Computed values

With r²SCAN+rVV10, we obtain for a surface Ir atom (bonded to 9 Ir, and to Cl of the adsorbate; 0.1 Å above the adsorbate-free surface's top heavy atom; one of 4 alike) beside intact adsorbed SnCl4 on adsorbate-free Ir (111) facet (coverage = 0.98/nm2) (remark: partly dissociated, with a bond stretched by over 18%; at best metastable, as a reacted form is lower) a length of the shortest iridium–iridium bond of 2.69 Å, a length of the longest iridium–iridium bond of 2.77 Å and an Ir(surface)-Cl(adsorbate) bond distance of 2.38 Å.